Calculated properties

r2SCAN+rVV10 predicts that BaAg2AsS4 [I222] has a number of electrons in occupied 4p states per As atom of 2.6, a number of electrons in occupied 3p states per S atom of 4.8 and a mean energy of the filled sulfur 3p states measured from the valence band edge of -3.69 eV.

r2SCAN+rVV10 gives Rb6I2Cl3 [C2/m] a number of electrons in occupied 4p states per Rb atom of 6.0, a mean energy of the filled rubidium 4p states measured from the valence band edge of -13.18 eV, a number of electrons in occupied 5p states per I atom of 5.7, a mean energy of the filled iodine 5p states measured from the valence band edge of -4.24 eV, a number of electrons in occupied 3p states per Cl atom of 5.8 and a mean energy of the filled chlorine 3p states measured from the valence band edge of -5.21 eV.

DFT-r2SCAN predicts that Nb2Mn3Ru [C2] has a number of electrons in occupied 4d states per Nb atom of 4.3, an occupied Nb 4d band centre relative to E_F of -2.05 eV, a number of electrons in occupied 3d states per Mn atom of 5.6, an occupied Mn 3d band centre relative to E_F of -2.80 eV, a number of electrons in occupied 4d states per Ru atom of 7.4 and an occupied Ru 4d band centre relative to E_F of -2.92 eV.

DFT-r2SCAN gives the Co-Ni-Pt compound Co2Ni3Pt3 [Pmmm] a number of electrons in occupied 3d states per Co atom of 7.6, an occupied Co 3d band centre relative to E_F of -2.73 eV, a number of electrons in occupied 3d states per Ni atom of 8.7, an occupied Ni 3d band centre relative to E_F of -2.22 eV, a number of electrons in occupied 5d states per Pt atom of 9.0 and an occupied Pt 5d band centre relative to E_F of -3.85 eV.